First-principles data

We ran r2SCAN on an O atom (neighbours Zn at 1.96 Å (which has 3 O), Zn at 1.97 Å (4 O), In at 2.20 Å (4 O); 2.6 Å from the defect) at an O vacancy (charge +1; the missing O was bonded to 1 In and 2 Zn; nearest metals Zn at 1.6 Å, In at 2.0 Å, Zn at 2.5 Å, Zn at 3.3 Å and Zn at 3.4 Å) in non-crystalline In–Ga–Zn oxide with [In]:[Ga]:[Zn] = 2:1:3 (remark: not checked against measurements; a learned potential made the glass; the structure isn't a minimum in HSE06; it may ionize in a larger cell; this form is never the stable one in HSE06) and found that its ¹⁷O a_iso is -116 MHz, its smallest-magnitude principal component of the oxygen-17 hyperfine interaction is -94.0 MHz, its oxygen-17 principal hyperfine parameter A of intermediate magnitude is -94.0 MHz and its largest-magnitude principal component of the oxygen-17 hyperfine interaction is -158 MHz.
We ran r2SCAN on Be-doped tetragonal (P42/nmc) Hf0.5Zr0.5O2 with Be on 9.38% of cation sites and compensating vacancies on 4.69% of O sites (no applied stress, one SQS realization with cell contents Zr15Hf14Be3O61) (remark: not checked against measurements) and found that its minimum pseudocubic lattice parameter is 5.055 Å, its median of the three pseudocubic lattice parameters is 5.068 Å and its longest cell edge in the pseudocubic setting is 5.176 Å.
We ran r2SCAN+rVV10 on aniline adsorbed on bare monoclinic HfO2(-111) (molecular adsorption, coverage 0.76 nm⁻²) and found that its adsorption energy (negative if bound) is -1.79 eV.
We ran ωB97X-D3(BJ) on gaseous AlMe(NMe2)2⁻ (doublet, anion of: bis(dimethylamido)(methyl)aluminium) (remark: the ion is at best metastable) and found that its r(Al-C) (center to ligand) is 2.007 Å, its r(Al-N) (center to ligand) is 1.854 Å, its minimum bond angle θ(C–Al–N) is 109 °, its ∠(C–Al–N)_max is 115 ° and its N-Al-N bond angle is 106 °.
When AlCl3 adsorbed on the Rh(211) surface is calculated with detailed balance with unit sticking on rev-vdW-DF2 (remark: this method missed its lab check on binding energies; some starts fell apart, so it may be short-lived), the log10 of the desorption rate constant in s⁻¹ at 200 °C is -15.1, the log10 of the desorption rate constant in s⁻¹ at 300 °C is -9.6 and the log10 of the desorption rate constant in s⁻¹ at 400 °C is -5.8.
We ran HISS on interstitial F in amorphous In-Zn oxide (In:Zn = 1:1) (at a site where it rests at charge -1 as a fluoride ion, with F bonded to In at 2.12 Å, Zn at 2.27 Å, Zn at 2.38 Å, Fermi level at the conduction band minimum, against ½F2) (remark: a learned potential made the glass; not checked against measurements; one site in one model) and found that its energy of formation for charge state -1 is -3.51 eV.
When an ordered monolayer of the phosphonic acid C11H26NO3P (R-PO(OH)2 → RPO3H* + ½ H2, R = 11-aminoundecyl) on adsorbate-free Cu(111) surface (molecules packed at 5.21 per nm², 2 to a cell) is calculated with BEEF-vdW on rev-vdW-DF2 geometries (remark: not checked against measurements), the ΔE_rxn per molecule (vs uncoated surface + gas, negative if favourable) is -1.39 eV and the substrate work function before coating is 4.99 eV.
We ran HSE06 on Mg_Ga with added H near the a-Al2O3/a-InGaZnO4 interface (d_int = 2.3 Å (in a-InGaZnO4, from interface #1)) (remark: one site in one model; includes a wider rearrangement of the stack; not checked against measurements) and found that its EB, positive when bound, relative to interstitial H 4.7 Å deep in amorphous InGaZnO4, EF = E_VBM of amorphous InGaZnO4 is -0.10 eV, its E_bind (> 0 if bound) relative to interstitial H 4.7 Å into amorphous InGaZnO4, EF at mid-gap (a-InGaZnO4) is -0.05 eV and its binding energy relative to interstitial H 4.7 Å into amorphous InGaZnO4, bound positive, Fermi level at the amorphous InGaZnO4 conduction band edge is 0.54 eV.
When the gas-phase reaction GeCl → Ge + Cl is calculated with CCSD(T)//PBE0-D3(BJ), the reaction enthalpy for bond cleavage at 298 K is 377.5 kJ/mol.
When the Te + Hg system (two neutral atoms in free space) (lowest-energy spin-unrestricted solution found) is calculated with scalar-relativistic LDA (remark: unlike r2SCAN's), the net number of unpaired spins at a separation of 0.6 Å is 2, the net number of unpaired spins at a separation of 0.7 Å is 2 and the net number of unpaired spins at a separation of 2.6 Å is 0.00.
We ran RPBE at r2SCAN's lattice on a N–As defect pair (N(i)–As(Si)) in diamond cubic silicon (charge 0, Cs symmetry, local vibrational mode: the 3rd highest of 3) and found that its vibrational wavenumber in the harmonic approximation using a cell with 64 sites and a single k point is 559 cm-1.
When TiCl4(ads) on freestanding ML-MoSe2 (molecular adsorption, coverage 0.66 nm⁻²) is calculated with RPBE-D3//r2SCAN+rVV10 (remark: not checked against measurements), the adsorption energy (negative if bound) is -0.50 eV.
When hydrogen interstitial (H_i) in a-In-Ga-Zn-O with In:Ga:Zn = 1:3:2 (mean of the samples) is calculated with HISS + transition-state theory with r2SCAN prefactors (remark: a learned potential made the glass; the activation energy is too high, to judge by measurements), the effective activation energy of defect diffusion, charge state +1, 100 to 400 °C is 1.37 eV.
We ran rev-vdW-DF2 on an adlayer of N(CH3)2 on Mo(110) (1.12 nm² cell) and found that its Φ(θ = 3.6 nm⁻²) is 3.21 eV, its mean Bader charge per adsorbate at 3.6 per nm² is -0.57 e, its Φ(θ = 4.5 nm⁻²) is 3.07 eV, its mean Bader charge per adsorbate at 4.5 per nm² is -0.57 e, its Φ(θ = 5.3 nm⁻²) is 3.00 eV and its mean Bader charge per adsorbate at 5.3 per nm² is -0.55 e.
When the P + Lu system (two neutral atoms in free space) (lowest state found, referenced to the free atoms) is calculated with scalar-relativistic CCSD(T) (remark: not checked against measurements), the potential energy of interaction with the atoms 0.45 Å apart is 2088.9 eV, the potential energy of interaction with the atoms 0.5 Å apart is 1506.5 eV, the potential energy of interaction with the atoms 0.6 Å apart is 818.7 eV, the potential energy of interaction with the atoms 0.7 Å apart is 480.5 eV, the potential energy of interaction with the atoms 0.8 Å apart is 298.4 eV and the potential energy of interaction with the atoms 0.9 Å apart is 189.7 eV.
We ran HSE06 on polar orthorhombic Hf0.5Zr0.5O2 (space group 29) with cation-site Mn at 6.25% and compensating O vacancies on 3.12% of the O sublattice (no applied stress, one SQS realization with cell contents Hf15Zr15Mn2O62) (remark: not checked against measurements) and found that its VRH bulk modulus is 201 GPa and its Hill shear modulus, GH is 99 GPa.
We ran r2SCAN ΔSCF on an O atom (neighbours Ga at 1.85 Å (which has 5 O), In at 2.10 Å (5 O), In at 2.15 Å (6 O), Zn at 2.38 Å (5 O)) in amorphous In-Ga-Zn oxide (In:Ga:Zn = 1:1:2) (defect-free, quenched sample 5) (remark: not checked against measurements; a learned potential made the glass) and found that its oxygen 1s core-level binding energy minus its mean value in the film without defects is -0.15 eV.
We ran r2SCAN ΔSCF on r2SCAN+rVV10 geometries on a surface Al atom (bonded to 9 Al, and to O of the adsorbate; level with the adsorbate-free surface's top heavy atom; one of 4 alike) beside reacted O2 (split into 2 × O (on Al)) on bare Al(111) slab (adsorption density 0.91 nm⁻²) (remark: its lab check passed, but had no case like this; other products may be lower) and found that its binding energy Eb of the aluminum 2p3/2 level with respect to the Fermi energy after calibration to one experimental line is 73.06 eV, its EB(Al 2p3/2) − EB(substrate Al 2p3/2) is 0.41 eV, its Al 2p3/2 XPS shift due to initial-state effects, measured from the substrate's own peak is 0.31 eV and its core-hole screening contribution to the Al 2p3/2 BE shift relative to the substrate signal is 0.10 eV.
When a Cu dopant on a Ga site (Cu(Ga)) in beta-gallium oxide (at the Ga site with 6 O neighbors (average distance 2.00 Å), spin moment 3 μB in the +1 charge state and 2 μB in the 0 charge state) is calculated with HSE06, the generalised configuration coordinate offset ΔQ between the +1 and 0 charge states is 2.26 amu^½ Å and the maximum atomic displacement between charge states +1 and 0 is 0.25 Å.
When a Zn atom (with a share of the trapped electrons; neighbours O at 1.94, 2.11 and 2.11 Å; nearest metal In at 2.57 Å; 3.01 Å from the defect) at interstitial H (charge -1; as a hydroxyl; nearest metals Ga at 2.4 Å, Zn at 2.5 Å, Ga at 2.7 Å, In at 2.9 Å and Zn at 3.0 Å) in amorphous InGaZnO4 of low density (5.53 g/cm³) is calculated with HSE06 on r2SCAN geometries (remark: such values missed their lab check; a learned potential made the glass; metals trap two of the electrons, and in HSE06 such forms are almost never as stable as charge +1; includes a lasting rearrangement of the glass; the sign means little, as η is near 1), the electric quadrupole interaction constant C_Q(⁶⁷Zn) is -32.4 MHz and the quadrupole asymmetry parameter η is 0.88.
We ran HSE06 on r2SCAN geometries on an O atom (bonded to 1 In and 3 Zn; 3.12 Å from the defect) (the lower in coupling of 2 such) at an O vacancy (charge 0; the missing O was bonded to 3 In; nearest metals In at 1.8 Å, In at 1.9 Å, In at 2.3 Å, Zn at 3.1 Å and Zn at 3.2 Å) in amorphous In-Zn-O with In:Zn = 1:5 (remark: such values missed their lab check; a learned potential made the glass) and found that its ¹⁷O QCC (C_Q) is -2.70 MHz.
We ran rev-vdW-DF2 on CpH adsorbed on Si-terminated Mo3Si(110) and found that its ΔZPE of adsorption is 0.01 eV, its net QTAIM charge on the adsorbate is -1.38 e, its ΔΦ upon adsorption (1 adsorbate per 1.35 nm²) is -0.45 eV and its highest harmonic vibrational frequency of the adsorbate is 3004 cm-1.
When HI adsorbed on Si-terminated hexagonal MoSi2(10-11) is calculated with optB88-vdW//rev-vdW-DF2 (remark: the same calculation in rev-vdW-DF2 missed its lab check; some starts fell apart, so it may be short-lived), the adsorption energy E_ads (negative = bound) is -0.36 eV.
We ran optB88-vdW//rev-vdW-DF2 on Co(CO)3(NO) adsorbed on CoAl(110) exposing both Al and Co atoms (remark: the same calculation in rev-vdW-DF2 missed its lab check; some starts fell apart, so it may be short-lived) and found that its adsorption energy E_ads (negative = bound) is -2.87 eV and its energy of formation from Co(s), CH4(g), H2O(g), NH3(g) and H2(g) is 5.36 eV.
When IrYGe (space group Pnma) (after r2SCAN structural relaxation, unit cell with b < a < c) is calculated with LAK, the specific Sharvin conductance, (111) plane is 0.262 ×10¹⁵ S/m².
We ran ωB97X-D3(BJ) on the reactant complex of the gas-phase ligand exchange Ru(C2H5)Cp(CO)2 + Al(CH3)3 → Ru(CH3)Cp(CO)2 + Al(C2H5)(CH3)2 (singlet spin state) and found that its scissile Ru–C bond distance is 2.14 Å, its Ru-C MBO (bond broken on reaction) is 0.91, its scissile Al–C bond distance is 1.97 Å, its Al-C MBO (bond broken on reaction) is 1.07, its Ru-C bond distance (bond that forms during the reaction) is 4.22 Å and its Mayer bond order of the Ru–C bond formed in the reaction is 0.00.
We ran r2SCAN+rVV10//rev-vdW-DF2 on CH3NCH2CH2N* dissociation to CH2NCH2CH2N* + H* on the NiAl(110) surface exposing both Al and Ni (remark: not checked against measurements) and found that its energy change of the surface reaction, each species adsorbed on its own is 0.18 eV.
When a surface O atom (bonded to Ir, and to C of the adsorbate; 0.8 Å above the adsorbate-free surface's top heavy atom) beside reacted pyridine (split into C5H4N (on Ir and O) and H (on Ir)) on Ir(111) surface with a 1/4 ML (2×2) oxygen overlayer in fcc hollow sites (adsorption density 0.98 nm⁻²) is calculated with PBEsol ΔSCF on r2SCAN+rVV10 geometries (remark: its lab check passed, but had no case like this; other products may be lower), the binding energy Eb of the oxygen 1s level with respect to the Fermi energy after calibration to one experimental line is 530.94 eV.
When Mo(NH2)F4* → MoF4* + NH2* on the Mo/N-terminated β-Mo2N(001) surface is calculated with r2SCAN+rVV10//rev-vdW-DF2 (remark: this method puts whole depositions too far uphill; may include the slab's own magnetism), the energy change of the surface reaction, each species adsorbed on its own is 0.14 eV.
When a F–Al defect pair (F(O)–Al(La)) in A-type lanthanum oxide (charge-state-specific ground-state geometry) is calculated with HSE06 (remark: not checked against measurements), the relaxation volume for q = +1, EF at the VBM is -2.3 Å3, the relaxation volume of the defect with charge +1, electron chemical potential at the CBM is -1.5 Å3, the strain derivative of the defect formation energy, dE_f/dε, for biaxial tension in the (001) plane, q = +1, EF at the VBM is 213 meV/%, the rate of change of the formation energy with uniaxial-stress tensile strain along [100], q = +1, Fermi energy at the valence band edge, lowest value over orientations is 0 meV/% and the max ∂E_form/∂ε for [100] uniaxial stress, tension positive, maximum taken over orientations, charge state q = +1, εF = VBM is 54 meV/%.
We ran transition-state theory on optB88-vdW//r2SCAN+rVV10 on the reaction N-H* + Ti(NMe2)4 → N-Ti(NMe2)3* + HNMe2 (Ti(NMe2)4 = tetrakis(dimethylamido)titanium) at a full inhibitor layer of acetylacetone (enol) (bound by Hacac + NH2* → C5H7O2* + NH3; 3.4 per nm²), less one molecule per cell, on amorphous Si3N4 surface with 4.3 NH2 nm⁻² and 4.3 NH nm⁻² (in-plane cell area 1.16 nm², pressure of the gas 10 Pa) (remark: not checked against measurements; a higher saddle may lie on the way; from a constrained structure, not a true saddle; its edge-sharing tetrahedra may be unusually reactive; one patch of a glass that a learned potential made; the slab has a lower form; with estimated vibrations) and found that its Arrhenius activation energy for reaction from the adsorbed state (250 °C) is 2.64 eV, its log10(k/s⁻¹) from the adsorbed state at 250 °C is -12.4, its common logarithm of the rate coefficient for the reverse process (per second) at 250 °C is 10.0 and its log10 of the reactive sticking probability at 250 °C is -26.0.
When a freestanding (101)-oriented Hf0.5Zr0.5O2 thin film 8 cation layers thick, cut from the ferroelectric orthorhombic Pca2_1 phase (c as the polar axis, Hf layers alternating with Zr layers, 37 Å² surface cell with 2 H⁺ bound to the negative side and 2 OH⁻ to the positive side) is calculated with one-shot HSE06 on r2SCAN+rVV10 orbitals and geometries (remark: this method missed its lab check; it may have no barrier to the lower form; sensitive to the arrangement of H; only metastable; the k-mesh can miss a band edge), the bulk-based ionization potential (IP) of the positive polar face is 6.61 eV and the E_vac − E_VBM(bulk) at the negative polar surface is 6.04 eV.